DFT results

gaseous BF(NH2), name: amidofluoroboron by ωB97M-V//ωB97X-D3(BJ) => B 2p component of the MO emptied upon vertical ionization 37 %, B 2s component of the MO emptied upon vertical ionization 35 %, F 2p component of the MO emptied upon vertical ionization 9 %, H 1s component of the MO emptied upon vertical ionization 6 %, proportion of the orbital vacated on vertical ionisation lying outside the occupied shells of the free atoms 9 %, r$_{rms}$ (ionized orbital, vertical ionization) 1.4 Å
gaseous BCl2(NMe3), name: dichloro(trimethylamine)boron by ωB97M-V//ωB97X-D3(BJ) => B 2p component of the MO emptied upon vertical ionization 46 %, Cl 3p component of the MO emptied upon vertical ionization 22 %, B 2s component of the MO emptied upon vertical ionization 16 %, proportion of the orbital vacated on vertical ionisation lying outside the occupied shells of the free atoms 11 %, r$_{rms}$ (ionized orbital, vertical ionization) 1.7 Å
gaseous BH(OMe), name: hydrido(methoxo)boron by ωB97M-V//ωB97X-D3(BJ) => B 2p component of the MO emptied upon vertical ionization 52 %, B 2s component of the MO emptied upon vertical ionization 22 %, O 2p component of the MO emptied upon vertical ionization 10 %, H 1s component of the MO emptied upon vertical ionization 6 %, proportion of the orbital vacated on vertical ionisation lying outside the occupied shells of the free atoms 9 %, r$_{rms}$ (ionized orbital, vertical ionization) 1.4 Å
gaseous BMe2(NH3), name: amminedimethylboron by ωB97M-V//ωB97X-D3(BJ) => B 2p component of the MO emptied upon vertical ionization 57 %, H 1s component of the MO emptied upon vertical ionization 20 %, B 2s component of the MO emptied upon vertical ionization 9 %, proportion of the orbital vacated on vertical ionisation lying outside the occupied shells of the free atoms 11 %, r$_{rms}$ (ionized orbital, vertical ionization) 1.8 Å
gaseous BMe(OtBu), name: (tert-butoxo)(methyl)boron by ωB97M-V//ωB97X-D3(BJ) => B 2p component of the MO emptied upon vertical ionization 43 %, B 2s component of the MO emptied upon vertical ionization 22 %, O 2p component of the MO emptied upon vertical ionization 10 %, C 2p component of the MO emptied upon vertical ionization 7 %, H 1s component of the MO emptied upon vertical ionization 6 %, proportion of the orbital vacated on vertical ionisation lying outside the occupied shells of the free atoms 10 %
gaseous BHF, name: fluorohydridoboron by ωB97M-V//ωB97X-D3(BJ) => B 2p component of the MO emptied upon vertical ionization 49 %, B 2s component of the MO emptied upon vertical ionization 25 %, F 2p component of the MO emptied upon vertical ionization 9 %, H 1s component of the MO emptied upon vertical ionization 8 %, proportion of the orbital vacated on vertical ionisation lying outside the occupied shells of the free atoms 9 %, r$_{rms}$ (ionized orbital, vertical ionization) 1.3 Å
gaseous BCl(NEtMe), name: chloro(ethylmethylamido)boron by ωB97M-V//ωB97X-D3(BJ) => B 2p component of the MO emptied upon vertical ionization 44 %, B 2s component of the MO emptied upon vertical ionization 26 %, Cl 3p component of the MO emptied upon vertical ionization 15 %, proportion of the orbital vacated on vertical ionisation lying outside the occupied shells of the free atoms 8 %, r$_{rms}$ (ionized orbital, vertical ionization) 1.6 Å